vdW-DF gives Co substituting for Au in Nb3Au2 (I4/mmm, No. 139) (25% Co doping) a density of states within about 0.4 eV of the Fermi energy of 0.901 states/eV per atom.
DFT-HSE06 gives Lu substituting for Y (site 1 of 3) in Y7Rh3 (P63mc) (1 in 28) a density of states within about 0.4 eV of the Fermi energy of 0.835 states/eV per atom.
r²SCAN+rVV10 predicts that CaAu4Al8Si (P4mm, No. 99) has a density of states within about 0.4 eV of the Fermi energy of 0.256 states/eV per atom.
DFT-HSE06 predicts that Zr substituting for Sr (4-fold site) in Sr3Mg2 (P4/mbm) (1 in 18) has a density of states within about 0.4 eV of the Fermi energy of 0.888 states/eV per atom.
DFT-HSE06 gives Mn substituting for Hf in Hf2Ta3Nb3C8 (C2/m) (1 in 4) a density of states within about 0.4 eV of the Fermi energy of 0.257 states/eV per atom, a spin polarization ratio near the Fermi energy of 2.17 %, a total spin moment m_s of the cell of 4.323 Bohr magnetons and a maximum spin magnetic moment on a single atom of 4.081 Bohr magnetons.
DFT-HSE06 predicts that Pt10GeSi4 (P-1, No. 2) has a density of states within about 0.4 eV of the Fermi energy of 0.187 states/eV per atom.
DFT-PBEsol predicts that As substituting for Sb in Ca6PdSb2 (P-62m, No. 189) (1 of 6 replaced) has a density of states within about 0.4 eV of the Fermi energy of 0.592 states/eV per atom.
DFT-r2SCAN predicts that Au substituting for Pd (next to 3 Cd and 6 La) in LaPdCd (P31m, No. 157) (1 of 9 replaced) has a density of states within about 0.4 eV of the Fermi energy of 0.693 states/eV per atom.
DFT (LDA) predicts that I substituting for Se (site 2 of 5) in Hf5S3Se5Te2 (P3m1, No. 156) (1 of 15 replaced) has a density of states within about 0.4 eV of the Fermi energy of 0.237 states/eV per atom.
DFT-r2SCAN gives Fe4Co6AlGa (C2/m, No. 12) a density of states within about 0.4 eV of the Fermi energy of 0.284 states/eV per atom, a spin polarization ratio near the Fermi energy of 17.74 %, a maximum spin magnetic moment on a single atom of 2.975 Bohr magnetons and a ΔE_mix vs. Cmmm Fe2Co3Al and Cmmm Fe2Co3Ga of -0.043 meV atom⁻¹.
vdW-DF-cx predicts that TiCo6P4 (P-6m2, No. 187) has a density of states within about 0.4 eV of the Fermi energy of 0.798 states/eV per atom.
WC predicts that Zr5CSb3 (P63/mcm, No. 193) has a density of states within about 0.4 eV of the Fermi energy of 0.546 states/eV per atom.